Mn2Pd4InSb (space group R-3m) | r2SCAN (remark: metallic, and in good metals electrons carry most of the heat) | Pugh's ratio B/G: 4.64 | v$_l$: 4.22 km s⁻¹ | shear wave velocity: 1.73 km s⁻¹ | average acoustic velocity: 1.96 km s⁻¹ | θ$_D$: 229 K | minimum lattice thermal conductivity κ$_{min}$: 0.66 W/mK
Pd$_{14}$TaZr (space group No. 123) | r2SCAN | shortest Ta–Pd distance: 2.74 angstrom | smallest palladium–palladium separation d$_{min}$: 2.76 angstrom | shortest Zr–Pd distance: 2.77 angstrom